First-principles data

Calculations on Al1 N3 Sc2 [I4/mmm] with r²SCAN0 yield a theoretical electronic band gap of 2.37 eV.
With PBEsol, we obtain for neutral Cd on the Zn site (CdZn) in ordered Cd0.5Zn0.5Se [R3m] (in-plane biaxial strain of +2%, (0001) orientation (pseudocubic {111}), 28-atom simulation cell, elemental phases as reference) a formation energy of 0.02 eV.
With SevenNet-0 (machine-learned potential), we obtain for C3 Ge8 Si3 Sn6 [Pm] a mean atomic volume of 22.1 Å3/atom.
With r²SCAN, we obtain for GaAlO3 [R3c] (remark: doubtful: it includes the strain energy of another functional's geometry) a formation energy of -2.72 eV/atom.
With MACE-MPA-0+D3(BJ) (machine-learned potential), we obtain for InGaTeS [R3m] a mean atomic volume of 26.9 Å3/atom.
With rev-vdW-DF2, we obtain for a sheet of PbBrI [R3m] (3 layers) a cleavage energy of 0.19 J/m².
With PBE+D3(BJ), we obtain for a two-dimensional (2D) nanosheet of S1 Se1 W1 [R3m] (2-layer slab) a mean NN distance of 2.454 Å, a height difference Δz between the highest and lowest atoms of 9.524 Å and an average interlayer spacing of 6.262 Å.
Calculations on cubic sodium metaniobate with LDA yield a length of lattice vector a of 3.916 Å, a mass per unit volume of 4.532 g/cm³, a mean NN distance of 2.120 Å and a mean nearest-neighbour (NN) distance of niobium for a coordination number of 6 of 1.958 Å. As measured, NaNbO3 (Pm-3m) has a = 3.9 Å (E2_1 (perovskite type), listed as cubic, diffraction). As measured, NaNbO3 (lueshite, Pbcm) has a density of 4.44 g/cm³.